Computed values

With r²SCAN+rVV10, we obtain for MoOCl4 adsorbed on a full inhibitor layer of (dimethylamino)trimethylsilane (bound by SiMe3(NMe2) → SiC5H14N* + ½ H2; 2.0 per nm²), less one molecule per cell, on bare Mo(110) slab (1.54 nm² supercell) a min. d(Mo···Mo) between adsorbate and surface of 2.52 Å.